formula; system; theory; remark; result
splitting of the Ge–Ge bond of the SiGe model cluster Ge(GeH3)(SiH3)(OH)-GeH3 in water with OH⁻ as the etching species; 3 further explicit waters, etchant at 1 mol/L, associative path; r2SCAN-D4/SMD//B3LYP-D4; this method missed its lab check; "ΔG of the reactant complex vs. separated reactants (25 °C) 4.7 kJ mol⁻¹; Gibbs free energy of the first transition state (Ge-O bond formation and H transfer) relative to the separated reactants at 25 °C 28.7 kJ mol⁻¹; G_rel of the 1st intermediate (adduct, T = 25 °C, referenced to separated reactants) 32.7 kJ mol⁻¹; Gibbs free energy ΔG at 25 °C of the second transition state, in which the Ge–Ge bond breaks, referenced to infinitely separated reactants 66.7 kJ mol⁻¹; ΔG of the second intermediate vs. separated reactants (bond broken, new group bound to the center, 25 °C) 55.5 kJ mol⁻¹; free energy of the H-transfer transition state TS3 relative to the isolated reactants at 25 °C 67.4 kJ mol⁻¹"
aqueous cleavage of the Si-O bond of Si(OH)3-OSO2OH (a cluster model of SiO2 in sulfuric acid) by H3PO4; 3 further explicit waters, etchant at 1 mol/L, associative path; LC-ωPBE-D3(BJ)/SMD//B3LYP-D4; this method missed its lab check; "ΔG of the reactant complex vs. separated reactants (25 °C) -27.2 kJ mol⁻¹; relative Gibbs energy of TS1 (Si-O formation, 25 °C, separated reactants taken as zero) 9.7 kJ mol⁻¹; free energy of the adduct intermediate relative to the isolated reactants at 25 °C 2.2 kJ mol⁻¹; Gibbs free energy of the product complex relative to the separated reactants at 25 °C -33.8 kJ mol⁻¹"
aqueous cleavage of the Si-Si bond of Si(OH)3-SiH2BH3⁻ (a cluster model of boron-doped silicon) by F⁻; 3 further explicit waters, etchant at 1 mol/L, associative path; ωB97M-V/SMD//B3LYP-D4; "this method missed its lab check; continuum solvation is poor at so high a charge"; "ΔG of the reactant complex vs. separated reactants (25 °C) 26.7 kJ mol⁻¹; relative Gibbs energy of TS1 (Si-F formation, 25 °C, separated reactants taken as zero) 60.3 kJ mol⁻¹; free energy of the adduct intermediate relative to the isolated reactants at 25 °C 51.2 kJ mol⁻¹; Gibbs free energy of TS2 (Si–Si cleavage and H transfer) relative to the separated reactants at 25 °C 114.2 kJ mol⁻¹; Gibbs free energy of the product complex relative to the separated reactants at 25 °C -81.7 kJ mol⁻¹"
aqueous Al-O scission with H2O2 as the etching species (no O-O cleavage, Al(OH)F(H2O)-OAl(OH)2(H2O) cluster for Al2O3); 3 further explicit waters, etchant at 1 mol/L, a path on which the metal first binds the new group; r2SCAN-D4/SMD//B3LYP-D4; "this method missed its lab check; includes the metal's uptake of water; the metal may hold too few waters; forms with a further bridge, which can be much lower, were left out"; "ΔG of the reactant complex vs. separated reactants (25 °C) -19.6 kJ mol⁻¹; relative Gibbs energy of TS1 (Al-O formation, 25 °C, separated reactants taken as zero) -8.0 kJ mol⁻¹; free-energy difference at 25 °C (first intermediate, with the bond intact and a non-water entering group attached to the metal, minus separated reactants) -23.6 kJ mol⁻¹; Gibbs energy ΔG at 25 °C of transition state 2 (3 hydrogen transfers) referenced to infinitely separated reactants -13.5 kJ mol⁻¹; Gibbs free energy of the second intermediate (bond intact, new non-water ligand on the metal) relative to the separated reactants at 25 °C -30.6 kJ mol⁻¹; Gibbs free energy of TS3 (Al-O bond cleavage) relative to the separated reactants at 25 °C 9.6 kJ mol⁻¹"
the aqueous cleavage of the Si-O bond of Si(OSi(OH)3)F2-OSi(OH)3 (a cluster model of SiO2) by OH⁻; 3 further explicit waters, etchant at 1 mol/L, associative path; ωB97M-V/SMD//B3LYP-D4; this method missed its lab check; "ΔG of the reactant complex vs. separated reactants (25 °C) -47.0 kJ mol⁻¹; Gibbs free energy of the first transition state (Si-O bond formation and H transfer) relative to the separated reactants at 25 °C -25.6 kJ mol⁻¹; free energy of the adduct intermediate relative to the isolated reactants at 25 °C -66.9 kJ mol⁻¹; Gibbs energy at 25 °C of the second transition state, where the silicon–oxygen bond breaks, referenced to infinitely separated reactants -15.8 kJ mol⁻¹; Gibbs free energy of the product complex relative to the separated reactants at 25 °C -41.4 kJ mol⁻¹"
the aqueous cleavage of the Si-C bond of SiF3-CH(SiH3)2 (a cluster model of SiC or SiCO) by HF2⁻; 3 further explicit waters, etchant at 1 mol/L, associative path; ωB97M-V/SMD//B3LYP-D4; this method missed its lab check; "ΔG of the reactant complex vs. separated reactants (25 °C) 22.4 kJ mol⁻¹; relative Gibbs energy of TS1 (Si-F formation, 25 °C, separated reactants taken as zero) 26.0 kJ mol⁻¹; G_rel of the 1st intermediate (adduct, T = 25 °C, referenced to separated reactants) -10.7 kJ mol⁻¹; G(TS2) − G(separated reactants) for the Si–F bond-forming and H-transfer step at 25 °C 13.4 kJ mol⁻¹; Gibbs free energy of the second intermediate (adduct) relative to the separated reactants at 25 °C 6.0 kJ mol⁻¹; Gibbs energy of the third transition state relative to the separated reactants (Si-C breaks and 3 H transfers, 25 °C) 92.3 kJ/mol"
the aqueous oxidation of the In-P bond of InCl2(H2O)-PH2 (a cluster model of InP) by H2O2; 3 further explicit waters, etchant at 1 mol/L, multistep oxidation; ωB97M-V/SMD//B3LYP-D4; "this method missed its lab check; includes the metal's uptake of water; the metal may hold too few waters"; "ΔG of the reactant complex vs. separated reactants (25 °C) 14.2 kJ mol⁻¹; relative Gibbs free energy of transition state 1 (H transfer, 25 °C, separated reactants = 0) 93.2 kJ mol⁻¹; Gibbs energy of the first intermediate relative to the separated reactants (with the bond whole and no new group other than water on the metal, 25 °C) 33.7 kJ/mol; G(TS2) − G(separated reactants) for the In–O bond-forming and H-transfer step at 25 °C 86.5 kJ mol⁻¹; Gibbs free energy of the second intermediate (bond intact, new non-water ligand on the metal) relative to the separated reactants at 25 °C 27.6 kJ mol⁻¹; Gibbs free energy of the product complex relative to the separated reactants at 25 °C -325.9 kJ mol⁻¹"
rupture of the Si–O linkage of Si(OSiH3)2(OH)-OSiH3 (a molecular model of SiO2) on attack by HF together with HCl in water; 3 further explicit waters, etchant at 1 mol/L, its parts already together, associative path; r2SCAN-D4/SMD//B3LYP-D4; this method missed its lab check; "ΔG of the reactant complex vs. separated reactants (25 °C) 20.2 kJ mol⁻¹; free energy of TS1 with respect to the isolated reactants at 25 °C (Si–F formation with 3 H transfers) 61.6 kJ mol⁻¹; G_rel of the 1st intermediate (adduct, T = 25 °C, referenced to separated reactants) 34.8 kJ mol⁻¹; Gibbs free energy of the second intermediate (adduct) relative to the separated reactants at 25 °C 43.6 kJ mol⁻¹; ΔG(separated reactants → adduct IM3) at 25 °C 43.4 kJ mol⁻¹; fourth transition-state free energy with respect to infinitely separated reactants (silicon–oxygen bond cleavage, 25 °C) 45.3 kJ mol⁻¹"
cleavage of the Ge–Si bond by aqueous F⁻ in the Ge(SiH3)(OH)2-SiH3 cluster model of SiGe; 3 further explicit waters, etchant at 1 mol/L, associative path; PBE0-D3(BJ)/SMD//B3LYP-D4; this method missed its lab check; "ΔG of the reactant complex vs. separated reactants (25 °C) 22.1 kJ mol⁻¹; relative Gibbs energy of TS1 (Ge-F formation, 25 °C, separated reactants taken as zero) 47.9 kJ mol⁻¹; G_rel of the 1st intermediate (adduct, T = 25 °C, referenced to separated reactants) 42.7 kJ mol⁻¹; Gibbs energy at 25 °C of the second transition state, where the germanium–silicon bond breaks, referenced to infinitely separated reactants 122.4 kJ mol⁻¹; ΔG of the second intermediate vs. separated reactants (bond broken, new group bound to the center, 25 °C) 118.7 kJ mol⁻¹; free energy of the H-transfer transition state TS3 relative to the isolated reactants at 25 °C 121.3 kJ mol⁻¹"
aqueous cleavage of the Si-O bond of Si(OSi(OH)3)(OH)2-OSi(OH)3 (a cluster model of SiO2) by water; 3 further explicit waters, in pure water, associative path; LC-ωPBE-D3(BJ)/SMD//B3LYP-D4; this method missed its lab check; "ΔG of the reactant complex vs. separated reactants (25 °C) -3.7 kJ mol⁻¹; G_rel of the 1st intermediate (adduct, T = 25 °C, referenced to separated reactants) 75.9 kJ mol⁻¹; Gibbs free energy of the second intermediate (adduct) relative to the separated reactants at 25 °C 69.8 kJ mol⁻¹; Gibbs free energy of the product complex relative to the separated reactants at 25 °C 16.1 kJ mol⁻¹"
the aqueous cleavage of the Si-C bond of Si(OH)3-CH2SiH3 (a cluster model of SiC or SiCO) by OH⁻; 1 further explicit water, etchant at 1 mol/L, associative path; LC-ωPBE-D3(BJ)/SMD//B3LYP-D4; "this method missed its lab check; with so few waters the separated reactants lie too high, so the etchant seems too reactive"; "ΔG of the reactant complex vs. separated reactants (25 °C) -18.8 kJ mol⁻¹; Gibbs free energy of the first transition state (Si-O bond formation and H transfer) relative to the separated reactants at 25 °C 34.3 kJ mol⁻¹; free energy of the adduct intermediate relative to the isolated reactants at 25 °C 7.0 kJ mol⁻¹; ΔG of TS2 vs. separated reactants (Si–C cleavage + H transfer, 25 °C) 79.9 kJ mol⁻¹; Gibbs free energy of the product complex relative to the separated reactants at 25 °C -94.9 kJ mol⁻¹"
aqueous cleavage of the Sn-O bond of Sn(OH)3-OZn(OH)(H2O)2 (a cluster model of an oxide of In, Ga, Zn or Sn, such as IGZO or ITO) by HCl; 3 further explicit waters, etchant at 1 mol/L, its parts already together, a path on which the metal first binds the new group; ωB97M-V/C-PCM//B3LYP-D4; "this method missed its lab check; includes the metal's uptake of water; the metal may hold too few waters; forms with a further bridge, which can be much lower, were left out"; "ΔG of the reactant complex vs. separated reactants (25 °C) -147.1 kJ mol⁻¹; relative Gibbs energy of TS1 (Sn-Cl formation, 25 °C, separated reactants taken as zero) -129.1 kJ mol⁻¹; Gibbs free energy of the intermediate (bond intact, new non-water ligand on the metal) relative to the separated reactants at 25 °C -172.7 kJ mol⁻¹; Gibbs energy at 25 °C of the second transition state, where the tin–oxygen bond breaks, referenced to infinitely separated reactants -108.3 kJ mol⁻¹; Gibbs free energy of the product complex relative to the separated reactants at 25 °C -128.7 kJ mol⁻¹"
rupture of the silicon–oxygen bond of the low-k organosilicate model compound Si(CH3)3-OH by the HF2⁻ anion in an aqueous medium; 3 further explicit waters, etchant at 1 mol/L, direct path with no adduct; r2SCAN-D4/SMD//B3LYP-D4; this method missed its lab check; "ΔG of the reactant complex vs. separated reactants (25 °C) 15.4 kJ mol⁻¹; Gibbs free energy of the transition state (Si–F formation, Si–O cleavage and H transfer) relative to the separated reactants at 25 °C 78.5 kJ mol⁻¹; Gibbs free energy of the product complex relative to the separated reactants at 25 °C 16.6 kJ mol⁻¹"
the aqueous cleavage of the Ge-S bond of GeH2(OH)-SGeH3 (a cluster model of GeS2) by HCl; 3 further explicit waters, etchant at 1 mol/L, its parts already together, direct path with no adduct; PBE0-D3(BJ)/SMD//B3LYP-D4; this method missed its lab check; "ΔG of the reactant complex vs. separated reactants (25 °C) 9.7 kJ mol⁻¹; Gibbs free energy of the transition state (Ge–Cl formation, Ge–S cleavage and H transfer) relative to the separated reactants at 25 °C 56.4 kJ mol⁻¹; Gibbs free energy of the product complex relative to the separated reactants at 25 °C 28.5 kJ mol⁻¹"
rupture of the silicon–oxygen bond of the low-k organosilicate model compound Si(CH3)(OH)2-OSiH3 by the OH⁻ anion in an aqueous medium; 3 further explicit waters, etchant at 1 mol/L, associative path; LC-ωPBE-D3(BJ)/SMD//B3LYP-D4; this method missed its lab check; "ΔG of the reactant complex vs. separated reactants (25 °C) -11.3 kJ mol⁻¹; relative Gibbs energy of TS1 (Si-O formation, 25 °C, separated reactants taken as zero) 57.7 kJ mol⁻¹; free energy of the adduct intermediate relative to the isolated reactants at 25 °C 35.1 kJ mol⁻¹; Gibbs energy at 25 °C of the second transition state, where the silicon–oxygen bond breaks, referenced to infinitely separated reactants 46.3 kJ mol⁻¹; Gibbs free energy of the product complex relative to the separated reactants at 25 °C -7.5 kJ mol⁻¹"
aqueous Ge–O cleavage of GeH3-OH by the HF/H3O⁺ pair; 3 further explicit waters, etchant at 1 mol/L, its parts already together, associative path; ωB97M-V/C-PCM//B3LYP-D4; this method missed its lab check; "ΔG of the reactant complex vs. separated reactants (25 °C) 20.0 kJ mol⁻¹; free energy of the adduct intermediate relative to the isolated reactants at 25 °C 4.3 kJ mol⁻¹; Gibbs energy at 25 °C of the second transition state, where the germanium–oxygen bond breaks, referenced to infinitely separated reactants 10.9 kJ mol⁻¹; Gibbs free energy of the product complex relative to the separated reactants at 25 °C 4.7 kJ mol⁻¹"
aqueous cleavage of the Si-F bond of Si(OSiH3)3-F (a cluster model of fluorinated SiO2) by water (helped by F⁻); 3 further explicit waters, etchant at 1 mol/L, associative path; ωB97M-V/SMD//B3LYP-D4; this method missed its lab check; "ΔG of the reactant complex vs. separated reactants (25 °C) 17.6 kJ mol⁻¹; relative Gibbs energy of TS1 (Si-O formation, 25 °C, separated reactants taken as zero) 48.5 kJ mol⁻¹; G_rel of the 1st intermediate (adduct, T = 25 °C, referenced to separated reactants) 34.1 kJ mol⁻¹; Gibbs energy ΔG at 25 °C of transition state 2 (2 hydrogen transfers) referenced to infinitely separated reactants 48.0 kJ mol⁻¹; Gibbs free energy of the second intermediate (adduct) relative to the separated reactants at 25 °C 36.5 kJ mol⁻¹; Gibbs free energy of TS3 (Si-F bond cleavage) relative to the separated reactants at 25 °C 52.0 kJ mol⁻¹"
reaction in which peracetic acid oxidizes the Ge–Sn bond of the GeSn model cluster Ge(OH)3–SnH3 in water; 3 further explicit waters, etchant at 1 mol/L, multistep oxidation; LC-ωPBE-D3(BJ)/SMD//B3LYP-D4; this method missed its lab check; "ΔG of the reactant complex vs. separated reactants (25 °C) 19.9 kJ mol⁻¹; Gibbs energy of the first transition state relative to the separated reactants (Sn-O forms and Ge-Sn breaks, 25 °C) 111.1 kJ/mol; ΔG(separated reactants → intermediate) for bond cleavage without replacement at 25 °C 91.9 kJ mol⁻¹; Gibbs energy of the second transition state relative to the separated reactants (Ge-O forms, O-O breaks and H transfer, 25 °C) 133.2 kJ/mol; Gibbs free energy of the product complex relative to the separated reactants at 25 °C -353.8 kJ mol⁻¹"
water attack on the SiN_x model cluster SiF3-N(SiH3)2 in the aqueous phase with rupture of the Si–N bond; 3 further explicit waters, in pure water, associative path; LC-ωPBE-D3(BJ)/SMD//B3LYP-D4; this method missed its lab check; "ΔG of the reactant complex vs. separated reactants (25 °C) 28.4 kJ mol⁻¹; G_rel of the 1st intermediate (adduct, T = 25 °C, referenced to separated reactants) 1.4 kJ mol⁻¹; Gibbs free energy of the second transition state (H transfer) relative to the separated reactants at 25 °C 25.5 kJ mol⁻¹; Gibbs free energy of the second intermediate (adduct) relative to the separated reactants at 25 °C -2.8 kJ mol⁻¹; Gibbs free energy of TS3 (Si-N bond cleavage) relative to the separated reactants at 25 °C 12.4 kJ mol⁻¹; Gibbs free energy of the product complex relative to the separated reactants at 25 °C -24.3 kJ mol⁻¹"
aqueous cleavage of the Ge-Si bond of Ge(OSiH3)2(SiH3)-SiH3 (a cluster model of SiGe under its native oxide) by water; 3 further explicit waters, in pure water, direct path with no adduct; ωB97M-V/C-PCM//B3LYP-D4; this method missed its lab check; "ΔG of the reactant complex vs. separated reactants (25 °C) 30.3 kJ mol⁻¹; Gibbs free energy ΔG of transition state 1 (where Ge–O forms, Ge–Si breaks and H is transferred) relative to the reactants at infinite separation at 25 °C 171.1 kJ mol⁻¹; Gibbs free energy change from the separated reactants to the bond-cleaved intermediate bearing a new group on the central atom at 25 °C 166.8 kJ mol⁻¹; Gibbs free energy of the product complex relative to the separated reactants at 25 °C -1.6 kJ mol⁻¹"
oxidative attack of H2O2 on the Ge–Ge bond of the SiGe model cluster Ge(SiH3)2(OH)-GeH3 in aqueous solution; 3 further explicit waters, etchant at 1 mol/L, one-step oxidation; r2SCAN-D4/SMD//B3LYP-D4; this method missed its lab check; "ΔG of the reactant complex vs. separated reactants (25 °C) 15.2 kJ mol⁻¹; Gibbs energy of the transition state relative to the separated reactants (2 Ge-O bonds form, Ge-Ge breaks, O-O breaks and 2 H transfers, 25 °C) 92.2 kJ/mol; Gibbs free energy of the product complex relative to the separated reactants at 25 °C -345.0 kJ mol⁻¹"
oxidative reaction between the ClO⁻ ion and the Si–H bond of SiH(SiH3)2–H (a molecular model of silicon) in aqueous medium; 3 further explicit waters, etchant at 1 mol/L, multistep oxidation; ωB97M-V/C-PCM//B3LYP-D4; this method missed its lab check; "ΔG of the reactant complex vs. separated reactants (25 °C) 36.7 kJ mol⁻¹; relative Gibbs energy of TS1 (Si-O formation, 25 °C, separated reactants taken as zero) 47.1 kJ mol⁻¹; free energy of the adduct intermediate relative to the isolated reactants at 25 °C 44.4 kJ mol⁻¹; Gibbs energy of the second transition state relative to the separated reactants (H-O forms, Si-H breaks and O-Cl breaks, 25 °C) 93.4 kJ/mol; Gibbs free energy of the product complex relative to the separated reactants at 25 °C -365.2 kJ mol⁻¹"
the aqueous cleavage of the Ge-H bond of Ge(GeH3)2(SiH3)-H (a cluster model of SiGe) by HF2⁻; 3 further explicit waters, etchant at 1 mol/L, direct path with no adduct; PBE0-D3(BJ)/SMD//B3LYP-D4; this method missed its lab check; "ΔG of the reactant complex vs. separated reactants (25 °C) 27.0 kJ mol⁻¹; ΔG(separated reactants → TS) at 25 °C for Ge–H rupture accompanied by Ge–F formation and H transfer 136.4 kJ mol⁻¹; Gibbs free energy of the product complex relative to the separated reactants at 25 °C 46.2 kJ mol⁻¹"
the aqueous cleavage of the Si-N bond of Si(NH2)(OH)2-N(SiH3)2 (a cluster model of silicon nitride) by acid hydrolysis with H3O⁺; 3 further explicit waters, etchant at 1 mol/L, associative path; LC-ωPBE-D3(BJ)/SMD//B3LYP-D4; this method missed its lab check; "ΔG of the reactant complex vs. separated reactants (25 °C) -4.9 kJ mol⁻¹; relative Gibbs energy of TS1 (Si-O formation, 25 °C, separated reactants taken as zero) 9.6 kJ mol⁻¹; G_rel of the 1st intermediate (adduct, T = 25 °C, referenced to separated reactants) -1.0 kJ mol⁻¹; Gibbs free energy of the second intermediate (adduct) relative to the separated reactants at 25 °C 5.6 kJ mol⁻¹; free energy of the H-transfer transition state TS3 relative to the isolated reactants at 25 °C 26.7 kJ mol⁻¹; ΔG(separated reactants → adduct IM3) at 25 °C -10.6 kJ mol⁻¹"